Computed values

At the r2SCAN+rVV10 level, Fr2RaSrBi2 (P-4m2) shows an incompressibility of 14 GPa. At the DFT (r2SCAN) level, YMn4Sn (F-43m) shows a max. atomic moment of 3.64 Bohr magnetons, a magnetisation μ0M of 0.00 T, an abs(P(EF)) of 0.00 % and a FM stabilisation energy against the most favourable competing order of -132 meV per magnetic atom. According to r2SCAN+U, BaZnFeF7 (P21/c) (remark: the magnetic order is undecided) has a max. atomic moment of 4.04 Bohr magnetons, a magnetisation μ0M of 0.00 T and a FM stabilisation energy against the most favourable competing order of -1 meV per magnetic atom. According to HSEsol, Be4Ge5Sb6Te (F-43m) has a volume of 24 Å³/atom. According to DFT (r2SCAN), Cs2Ag4CdFe6F26 (R-3m) (remark: the magnetic order is undecided) has a magnetic moment of 0.0 μ_B/atom. At the DFT (r2SCAN) level, Ra2PtO2 (I4/mmm) shows a D_calc of 10.23 g/cm^3 and a cohesion energy of 4.86 eV/atom. According to DFT (r2SCAN), the (100) facet of Zn2GaMoN4 (Pmn21) has an IP of 5.6 eV. At the DD-RSH-CAM with r2SCAN's spin-orbit coupling level, Tl2Hg2Cd4Te7 (Cm) shows a theoretical electronic band gap of 1.1 eV. According to DFT (r2SCAN), ZrTiWMn3 (P63mc) has an energy relative to competing phases of 65 meV/atom and a total density of states (TDOS) at EF of 0.94 per eV per atom. At the hybrid DFT (HSE06) level, LiBiS2 (P-3m1) shows a theoretical smallest direct band-gap energy Eg,dir of 1.59 eV. At the hybrid DFT (HSE06) level, CdAs2 (I4122) shows a volume of 26 Å³/atom. At the DFT (r2SCAN) level, Nb5Si2 (Fmmm) shows a volume of 17 Å³/atom. According to a photovoltaic cell's simulation (drift-diffusion, with HSE06's gap and AMSET on r2SCAN's bands), LiCdZnInTe4 (I-4) (light: lamp, lifetime: 1, gap: HSE06, bands: semilocal) has a photovoltaic efficiency η under lamplight of 28.3 %, a Voc under lamp light of 0.89 V, an Isc per watt of incident lamp light of 402 mA/W and a PV cell fill factor in lamplight of 79 %. According to hybrid DFT (HSE06), Mn3WO6 (R-3) has a magnetic moment of 0.0 μ_B/atom. At the DFT (r2SCAN) level, Ni4Al6O15(BO3) (Pm) shows a volume of 9 Å³/atom. According to SCAN, argutite (GeO2) has a magnetic moment of 0.0 μ_B/atom.